Q: What does r2SCAN meta-GGA give for interstitial Br in Ti3Se (Cmcm)?
A: The binding energy for single-Br insertion is -1.97 eV, the partial atomic volume of a single added Br atom is 22.9 Å^3 and the change in the cell's net magnetic moment due to a single bromine interstitial is 0.00 μ_B.

Task: estimate the r2SCAN meta-GGA result for GaSrAs (P3m1).
Answer: net magnetic moment μ 0.0 Bohr magnetons per atom

Q: What does DFT (PBEsol) give for rock-salt scandium monosulphide (Fm$\bar{3}$m)?
A: The Wulff-averaged surface energy is 0.60 J/m2, the fraction of the Wulff shape covered by the predominant {hkl} family is 100 %, the flatness of the crystal's equilibrium form is 1, the crystal elongation from the Wulff construction is 1 and the 5 nm particle formation energy is -1.914 eV/atom.

Task: estimate the r2SCAN meta-GGA result for RhZr$_3$S (Cmcm).
Answer: modulus of rigidity (G) 63 GPa and Young's modulus E 164 GPa

Q: What does r2SCAN meta-GGA give for the (210) surface plane of cadmium gallium oxide spinel (remark: may be polar)?
A: The γ$_{surf}$ is 1.4 J/m2.

Task: estimate the HSE06 hybrid DFT result for HgCo(SeCN)4 (I-4).
Answer: calculated direct band gap 3.30 eV and calculated band-gap energy (incl. SOC) 3.06 eV

Q: What does r²SCAN+U give for Co$_8$InO$_{16}$P$_3$F$_4$ (P1)?
A: The modulus of rigidity (G) is 39 GPa and the Young's modulus E is 104 GPa.

Q: What does vdW-DF3-opt2 give for RhCsP (P4/nmm)?
A: The calculated E$_g$ is 0.0 eV.